{"compound": "hydroxylated wurtzite ZnO(0001) (5.6 bridging OH/nm²)", "system": "surface O atom (bonded to Zn, and to Sn of the adsorbate; 0.7 Å above the adsorbate-free surface's top heavy atom) beside the adsorbed product of the step O-H* + Sn(tBu)(NMe2)3 → O-Sn(tBu)(NMe2)2* + HNMe2, coverage 0.92 per nm²", "method": "r²SCAN ΔSCF on r²SCAN+rVV10 geometries", "remark": "its lab check passed, but had no case like this; the slab has an unscreened polarization field; the product may have lower forms", "final-state component of the O 1s CLS (referenced to the substrate line) [eV]": -0.03}